{"formula": "Hf₂Zr₃S₁₀", "case": "freestanding sheet, biaxial in-plane strain ε = +2.4%", "xc": "PET-MAD-S 1.6 (machine-learned potential)", "lowest ω_opt(Γ) (< 0 if imaginary) [cm^-1]": 30.24}
{"formula": "ZnSiO3", "sg": "R32", "xc": "rigid-ion Morse (force field)", "lowest ω_opt(Γ) (< 0 if imaginary) [cm^-1]": 146.2}